Computed values

crystal	space group	system	method	result
hexagonal ErAgSn	No. 186	(10-12) face	r2SCAN	r²SCAN ΔE_ads(H) -0.93 eV; r²SCAN ΔE_ads(Cl) -2.96 eV; hydrogen adsorption energy minus chlorine adsorption energy with the r2SCAN meta-GGA functional 2.03 eV
cubic Hf2MoIn	No. 225	(1 1 0) face, slab: large	r2SCAN	r²SCAN ΔE_ads(H) -1.24 eV; r²SCAN ΔE_ads(N) -2.72 eV; hydrogen adsorption energy minus nitrogen adsorption energy with the r2SCAN meta-GGA functional 1.48 eV